Crystal; Symmetry; Method; κ_lat along the a axis at 300 K from the phonon Boltzmann equation in r2SCAN [W m⁻¹ K⁻¹]; κph(300 K) parallel to b from the Peierls–Boltzmann equation at the r²SCAN level [W m⁻¹ K⁻¹]; Lattice thermal conductivity along the c axis at 300 K (BTE, r2SCAN) [W m⁻¹ K⁻¹]; Phonon mean-free-path at a normalised accumulated thermal conductivity of 0.5 at 300 K (Peierls–Boltzmann equation, r²SCAN) [nm]; Isotropic average of the lattice thermal conductivity tensor at 300 K without isotopic disorder (phonon Boltzmann equation, r2SCAN meta-GGA) [W m⁻¹ K⁻¹]; Proportion of heat-carrying phonon scattering due to four-phonon interactions in an r2SCAN BTE calculation at 300 K [%]; observed
CaF2; Fm-3m; r2SCAN; 10.93; 10.93; 10.93; 9.0; 11.00; 12.0; thermal conductivity = 9.71 W/(m K) (fluorite), thermal conductivity = 9.71 W/(m K) (cubic, single crystal, 309 K)
ScAl3N4; Cm; r2SCAN; 75.83; 107.47; 72.98; 128.0; 84.63; 2.0; -
ZnBa2O3; C2/c; r2SCAN; 1.81; 1.85; 2.19; 31.5; 1.95; 8.6; -
calcium metavanadate; C2/m; r2SCAN; 2.09; 6.77; 3.56; 6.7; 4.09; 20.9; -